With HSE06, we obtain for BaPtZn₃ in Pm-3m a Poisson's ratio (Voigt–Reuss–Hill average) of 0.325. Calculations on La₂CoCuO₆ in R-3 with PET-OMat-S (machine-learned potential) yield an elastic stiffness constant C44 of 57.20 GPa, a Poisson's ratio (Voigt–Reuss–Hill average) of 0.323, a longitudinal sound speed in the polycrystalline material of 5.602 km s⁻¹, a polycrystalline transverse sound velocity of 2.862 km s⁻¹ and a Debye temperature from elastic constants of 420.3 K. Calculations on FePd₃B₄ in Pmm2 (spins up-up-down) with r2SCAN yield a net magnetization of 0.08 μB/atom. Calculations on C₂₂H₂F₁₀O₂S₃ in P-1 with MS1 (remark: doubtful: it includes the strain energy of another functional's geometry) yield a heat of formation of -0.43 eV atom⁻¹. With HSE06, we obtain for ScAgSe2 in P212121 a computed minimum direct energy gap of 1.733 eV and an E − E(P3m1) of 8.51 meV atom⁻¹. Calculations on NaScAg₂Cl₆ in R3 with DD-r2SCANH yield a computed E_gap of 5.81 eV. With optB86b-vdW+SOC, we obtain for C15 PuNi₂ (remark: doubtful: the average over energy may be far from the value at the Fermi level itself, and can even change the other way) a N(E) within ~0.2 eV of E_F of 2.048 states/eV per atom. Calculations on CaTaNO₂ in P4mm with PBEsol yield an atomic volume of 13.1 Å³ per atom. With HSE06, we obtain for ScMo₂B₆ in P6/mmm a computed E_gap of 0.00 eV. Calculations on Ti₂Rh₈Zn₃InGa₂ in I4/mmm with PET-OMat-S (machine-learned potential) yield an atomic volume of 14.4 Å³ per atom. Calculations on HfCo₅ in F-43m with HSE06 yield a heat of formation of -0.20 eV atom⁻¹. With WC, we obtain for Ti₅Ni₃ in Im-3m a computed E_gap of 0.00 eV.